When the band of the umbrella of CH3 bonded to C (one mode per cell) at the reacting site before the step O-H* + O-Si(nPr)Cl2* → (O)2Si(nPr)Cl* + HCl (earlier: Si(nPr)Cl3 binds at O-H and loses Cl as HCl) on a-SiO2 terminated by OH at an areal density of 4.1 nm⁻² (1.5 nm² per periodic cell) is calculated with PBEsol (remark: such values missed their lab check in r2SCAN+rVV10; one small patch, and a learned potential made the glass), the harmonic vibrational frequency is 1339 cm^-1.